formula & symmetry & system & method & remark & highest-frequency Γ mode without LO–TO splitting [1/cm] \\
\hline
YAlBN3 & P3m1 & - & PET-OMat-S (machine-learned potential) & without LO-TO splitting & 1173 \\
ordered Rb₀.₅K₀.₅AlH₄ & #65 & - & rVV10 & without LO-TO splitting & 1788 \\
AsCdMg₂P & #156 & - & PBE & without LO-TO splitting & 288 \\
RbS₂Y & #166 & (112̄0) plane strained biaxially by -1% & PET-OMAD-S (machine-learned potential) & without LO-TO splitting & 269 \\